{"compound": "V7Pt", "space_group": "Im-3m", "system": "Fe substituting for Pt, 1 in 4", "method": "r²SCAN", "remark": "doubtful: the average over energy may be far from the value at the Fermi level itself, and can even change the other way", "electronic density of states near the Fermi level (within about 0.4 eV) [states/eV per atom]": 1.104}
{"compound": "LaZnNiGe₂", "space_group": "I4̄m2, #119", "system": "substitutional magnesium impurity at the zinc site (MgZn), sublattice concentration 1/5", "method": "PBEsol", "electronic density of states near the Fermi level (within about 0.4 eV) [states/eV per atom]": 0.324}
{"compound": "HfPd3Te7Se", "space_group": "P3m1", "system": "Pt substituting for Pd (site 3 of 3), 1 in 9", "method": "BEEF-vdW", "electronic density of states near the Fermi level (within about 0.4 eV) [states/eV per atom]": 0.447}
{"compound": "La2Cu2O5", "space_group": "Pbam", "system": "Au substituting for Cu, 1 in 8", "method": "r²SCAN", "electronic density of states near the Fermi level (within about 0.4 eV) [states/eV per atom]": 0.233}
{"compound": "Ba₃Sr₂In₄", "space_group": "P3̄m1, #164", "system": "substitutional hafnium impurity at the strontium site (HfSr), sublattice concentration 1/8", "method": "r²SCAN+SOC", "electronic density of states near the Fermi level (within about 0.4 eV) [states/eV per atom]": 0.692}
{"compound": "TiAlV₂C₄", "space_group": "P1̄, #2", "method": "PBEsol", "electronic density of states near the Fermi level (within about 0.4 eV) [states/eV per atom]": 0.327}
{"compound": "V₂Te", "space_group": "P4/nmm, #129", "system": "substitutional selenium impurity at the tellurium site (Se_Te), sublattice concentration 1/8", "method": "LDA", "electronic density of states near the Fermi level (within about 0.4 eV) [states/eV per atom]": 0.853}
{"compound": "Ti₇Al", "space_group": "Fm3̄m, #225", "method": "LDA", "electronic density of states near the Fermi level (within about 0.4 eV) [states/eV per atom]": 1.411}
{"compound": "Ta₃Co₂Cu", "space_group": "P4/mmm, #123", "method": "HSE12s", "electronic density of states near the Fermi level (within about 0.4 eV) [states/eV per atom]": 0.786}
{"compound": "L12 TaRh₃", "space_group": "Pm3̄m, #221", "system": "substitutional ruthenium impurity at the tantalum site (RuTa), sublattice concentration 1/8", "method": "r²SCAN+SOC", "electronic density of states near the Fermi level (within about 0.4 eV) [states/eV per atom]": 0.721}
{"compound": "Cu7Zn", "space_group": "Fm-3m", "system": "Au substituting for Zn, 1 in 4", "method": "r²SCAN+SOC", "electronic density of states near the Fermi level (within about 0.4 eV) [states/eV per atom]": 0.279}
{"compound": "NbWSi₂C₄", "space_group": "P3m1, #156", "system": "neutral tungsten vacancy defect (VW), 32-atom simulation cell", "method": "r²SCAN", "electronic density of states near the Fermi level (within about 0.4 eV) [states/eV per atom]": 0.259}
{"compound": "AgSb3Te4", "space_group": "I4/mmm", "method": "r²SCAN+D3(BJ)-ATM", "electronic density of states near the Fermi level (within about 0.4 eV) [states/eV per atom]": 0.440}
{"compound": "Sc₂Mn₃Al", "space_group": "R3̄m, #166", "system": "neutral manganese antisite on the aluminum site (MnAl), 24-atom simulation cell", "method": "PBEsol", "electronic density of states near the Fermi level (within about 0.4 eV) [states/eV per atom]": 1.023, "spin polarization P close to the Fermi level [%]": -0.70, "M_tot per cell [μB]": 0.660, "largest single-site spin moment (m_max) [μB]": 0.882}
{"compound": "TaAu₂Cu", "space_group": "P4/mmm, #123", "method": "LDA", "electronic density of states near the Fermi level (within about 0.4 eV) [states/eV per atom]": 0.546}
{"compound": "Ca₃In₄Ge₂", "space_group": "P31m, #157", "system": "substitutional lead impurity at the indium site (PbIn) (12-fold site), sublattice concentration 1/12", "method": "rev-vdW-DF2", "electronic density of states near the Fermi level (within about 0.4 eV) [states/eV per atom]": 0.376}
{"compound": "MoAl₄", "space_group": "Cm, #8", "system": "substitutional bismuth impurity at the molybdenum site (BiMo) (11-fold site), sublattice concentration 1/6", "method": "PBEsol", "electronic density of states near the Fermi level (within about 0.4 eV) [states/eV per atom]": 0.326}
{"compound": "Ca₄Zr₃TaN₈", "space_group": "R3̄m, #166", "system": "substitutional tungsten impurity at the zirconium site (WZr), sublattice concentration 1/6", "method": "PBEsol", "electronic density of states near the Fermi level (within about 0.4 eV) [states/eV per atom]": 0.209}
{"compound": "ordered HfS₀.₇₅Se₀.₇₅Te₀.₅", "space_group": "Cm, #8", "system": "substitutional chlorine impurity at the selenium site (ClSe) (site 2 of 3), sublattice concentration 1/6", "method": "LDA", "electronic density of states near the Fermi level (within about 0.4 eV) [states/eV per atom]": 0.274}
{"compound": "HfPt2Pb", "space_group": "P4/mmm", "method": "LDA", "electronic density of states near the Fermi level (within about 0.4 eV) [states/eV per atom]": 0.668}
{"compound": "Sc₃Ru₂Au", "space_group": "P4/mmm, #123", "method": "PBEsol", "electronic density of states near the Fermi level (within about 0.4 eV) [states/eV per atom]": 0.431}
{"compound": "CaCr₂B₆", "space_group": "Immm, #71", "method": "r²SCAN", "electronic density of states near the Fermi level (within about 0.4 eV) [states/eV per atom]": 0.415}
{"compound": "TaNb₂CN₂", "space_group": "P3m1, #156", "method": "HSE03", "electronic density of states near the Fermi level (within about 0.4 eV) [states/eV per atom]": 0.261}
{"compound": "Ta₂PdAl₃", "space_group": "P6₃/mmc, #194", "system": "neutral aluminum vacancy defect (VAl), 36-atom simulation cell", "method": "HSEsol", "electronic density of states near the Fermi level (within about 0.4 eV) [states/eV per atom]": 0.377}